Simulation summary

Q: What does rev-vdW-DF2//r2SCAN+rVV10 give for the removal of one surface atom as H2O(g) on initially bare α-quartz SiO2(0001), closed by siloxane bridges, after adsorbing 2.8 HF per nm² (1.44 nm² cell) (remark: not checked against measurements; a rebuilt layer, which a real surface needn't reach; an upper bound)?
A: The E_rem, lowest value among the sites found, any ligands sourced from the surface is 1.90 eV.

Task: estimate the RPBE//r2SCAN+rVV10 result for the removal of one surface atom as GeCl4(g) on Cl-passivated Ge(111) slab, one Cl per top Ge atom, with 3.2 Cl per square nanometre adsorbed on it (simulation cell with a 1.25 nm² cross-section parallel to the surface) (remark: not checked against measurements; a rebuilt layer, which a real surface needn't reach; an upper bound).
Answer: E_rem, lowest value among the sites found, any ligands sourced from the surface -0.02 eV

Q: What does r2SCAN+rVV10 give for the removal of one surface atom as GeH4(g) on Si0.5Ge0.5(100) p(2×2) buckled-dimer surface with 6.5 H atoms nm⁻² adsorbed on the initially clean surface (simulation cell with a 1.23 nm² cross-section parallel to the surface) (remark: not checked against measurements; an upper bound; one random arrangement of the alloy)?
A: The E_rem, lowest value among the sites found, any ligands sourced from the surface is 5.36 eV.

Task: estimate the RPBE//r2SCAN+rVV10 result for the removal of one surface atom as NH3(g) on reconstructed amorphous Si3N4 containing F and NH, after uptake of 3.4 HF per nm² (simulation cell with a 1.16 nm² cross-section parallel to the surface) (remark: not checked against measurements; a rebuilt layer, which a real surface needn't reach; an upper bound; one patch of a glass that a learned potential made).
Answer: E_rem, lowest value among the sites found, any ligands sourced from the surface 0.34 eV

Task: estimate the RPBE//r2SCAN+rVV10 result for the removal of one surface atom as H2O(g) on initially bare monoclinic HfO2(-111), after adsorbing 5.3 HCl per nm² (1.31 nm² cell) (remark: not checked against measurements; a rebuilt layer, which a real surface needn't reach; an upper bound).
Answer: E_rem, lowest value among the sites found, any ligands sourced from the surface 0.83 eV

Task: estimate the RPBE//r2SCAN+rVV10 result for the removal of one surface atom as NH3(g) on GaN(10-10) with one OH on each top Ga and one H on each top N, after adsorption of 2.0 HCl per nm² (simulation cell with a 0.99 nm² cross-section parallel to the surface) (remark: not checked against measurements; an upper bound).
Answer: E_rem, lowest value among the sites found, any ligands sourced from the surface -0.23 eV

Task: estimate the r2SCAN+rVV10 result for the removal of one surface atom as SiI4(g) on restructured C54 TiSi2(001) with 7.7 I nm⁻² adsorbed on the initially bare surface (simulation cell with a 1.57 nm² cross-section parallel to the surface) (remark: not checked against measurements; a rebuilt layer, which a real surface needn't reach; an upper bound).
Answer: E_rem, lowest value among the sites found, any ligands sourced from the surface 2.04 eV

Task: estimate the rev-vdW-DF2//r2SCAN+rVV10 result for the removal of one surface atom as AsH3(g) on H-covered GaAs(110) at a coverage of 3.0 H atoms/nm², starting from the clean surface (simulation cell with a 1.35 nm² cross-section parallel to the surface) (remark: not checked against measurements; an upper bound).
Answer: E_rem, lowest value among the sites found, any ligands sourced from the surface 1.97 eV

Task: estimate the HSE06//r2SCAN+rVV10 result for the removal of one surface atom as AlF3(g) on AlN(0001) surface precovered with 3/4 ML OH and 1/4 ML H2O atop Al, with 8.0 HF per nm² then adsorbed (simulation cell with a 1.00 nm² cross-section parallel to the surface) (remark: not checked against measurements; a rebuilt layer, which a real surface needn't reach; an upper bound; the polar slab has an unscreened field; the starting surface has a lower form).
Answer: E_rem, lowest value among the sites found, any ligands sourced from the surface 4.07 eV

Task: estimate the RPBE//r2SCAN+rVV10 result for the removal of one surface atom as SiCl(g) on H-capped 4H-SiC(0001) with 12.2 H per nm² swapped for Cl (one H on every top Si before exchange) (simulation cell with a 0.98 nm² cross-section parallel to the surface) (remark: not checked against measurements; a rebuilt layer, which a real surface needn't reach; an upper bound; on the hexagonally stacked one of this polytype's two terraces).
Answer: E_rem, lowest value among the sites found, any ligands sourced from the surface 6.59 eV

Q: What does RPBE//r2SCAN+rVV10 give for the removal of one surface atom as AlI(g) on I-adsorbed Al(100) (θ = 3.1 I/nm², initially adsorbate-free surface) (simulation cell with a 1.27 nm² cross-section parallel to the surface) (remark: not checked against measurements; a rebuilt layer, which a real surface needn't reach; an upper bound)?
A: The E_rem, lowest value among the sites found, any ligands sourced from the surface is 1.56 eV.

Q: What does r2SCAN+rVV10 give for the removal of one surface atom as Zr(g) on initially bare ZrN(100), after adsorbing 1.2 S per nm² (0.84 nm² cell) (remark: not checked against measurements; an upper bound)?
A: The E_rem, lowest value among the sites found, any ligands sourced from the surface is 9.12 eV.